{"formula": "(001)-oriented RuCoSi2 surface", "sg": "P21, monoclinic", "case": "9.1 Å thick layer", "xc": "LDA", "electronic density of states near the Fermi level (within about 0.2 eV) [states/eV per atom]": 0.485}